rev-vdW-DF2//r²SCAN+rVV10 gives the etch step (*Si)SiH2Cl + H(g) → *Si• + SiH3Cl(g) (H• breaking the last Si-Si back bond) on Si(111):H with one H per top Si (1.15 nm² surface cell) (remark: not checked against measurements) an adsorption energy before reaction (negative if bound) of -0.04 eV, a reaction energy (from the separated reactants to the separated products) of -1.01 eV, a reaction energy (from the separated reactants to the adsorbed products, before desorption) of -1.28 eV and a desorption energy of the gaseous product of 0.27 eV.
HSE06-D3(BJ)//r²SCAN+rVV10 with a CCSD(T) cluster correction gives the etch step (*O)2SiF2 + H2(g) → (*O)SiHF2 + *OH (H2 breaking the Si-O back bond; once the site has reacted with 1 HF) on SiO2 (amorphous, OH surface density 4.1/nm²) (at the Si atom initially bonded to two F (1.57, 1.58 Å) and two O (1.60, 1.61 Å), 1.61 Å bond cleaved, 1.45 nm² surface cell) (remark: not checked against measurements; one patch of a glass that a learned potential made; one site of one small amorphous model; the surface is metastable, as it has a lower form) an adsorption energy before reaction (negative if bound) of -0.05 eV and a reaction energy (from the separated reactants to the product) of 0.81 eV.
RPBE//r²SCAN+rVV10 predicts that the reaction Si-H* + AlMe2(OiPr) → Si-AlMe(OiPr)* + CH4 (ligand exchange on a hydrogen-ended surface) on Si0.5Ge0.5(100)-(2×1), with one H on each dimer atom (1.22 nm² cell) (remark: not checked against measurements; one random arrangement of the alloy) has an adsorption energy before reaction (negative if bound) of 0.42 eV, a reaction energy (from the separated reactants to the separated products) of -0.34 eV, a reaction energy (from the separated reactants to the adsorbed products, before desorption) of -0.13 eV and a desorption energy of the gaseous product of -0.20 eV.
HSE06-D3(BJ)//r²SCAN+rVV10 with a CCSD(T) cluster correction predicts that the etch step (*Ge)3GeCl + H2O(g) → (*Ge)3Ge(OH) + HCl(g) (H2O replacing Cl) on Cl/Ge(111) at a coverage of one Cl on every top-layer Ge atom (1.25 nm² surface cell) (remark: not checked against measurements) has an adsorption energy before reaction (negative if bound) of -0.11 eV, a reaction energy (from the separated reactants to the separated products) of 0.54 eV, a reaction energy (from the separated reactants to the adsorbed products, before desorption) of 0.30 eV and a desorption energy of the gaseous product of 0.24 eV.
RPBE//r²SCAN+rVV10 gives the reaction Ge2H6(g) → GeH3* + GeH3* (dissociative adsorption) at the two atoms of one dimer (bare Si and bare Si) on H-passivated Si(001)-2×1, except at the reaction site, with a single subsurface Sb atom just below that site (2.36 nm² surface cell) (remark: not checked against measurements) an adsorption energy before reaction (negative if bound) of 0.36 eV and a reaction energy (from the separated reactants to the product) of -0.98 eV.
RPBE//r²SCAN+rVV10 gives the reaction AsH3(g) + CH3* → AsH2* + CH4(g) (exchange with a surface group; the molecule's H atom bonds to the surface group's C atom, and the rest of the molecule stays on the surface) at a surface In atom on otherwise bare InP(001)(2×4) mixed-dimer surface (adjacent P-H group, surface supercell of 2.77 nm²) (remark: not checked against measurements) an adsorption energy before reaction (negative if bound) of 0.16 eV, a reaction energy (from the separated reactants to the separated products) of -0.70 eV, a reaction energy (from the separated reactants to the adsorbed products, before desorption) of -0.64 eV and a desorption energy of the gaseous product of -0.06 eV.
rev-vdW-DF2//r²SCAN+rVV10 gives the reaction N-SiH2(NEt2)* + N → N-SiH2(NEtCHMe)* + NH (hydrogen abstraction by a radical; following N-H* + SiH2(NEt2)2 → N-SiH2(NEt2)* + HNEt2; the grafted Si is bonded to one NH of the surface) on β-Si3N4(0001) terminated with 6.0 NH2 and 6.0 NH groups per nm² (1.50 nm² supercell) (remark: not checked against measurements; no other adsorption site was searched) an adsorption energy before reaction (negative if bound) of -0.06 eV.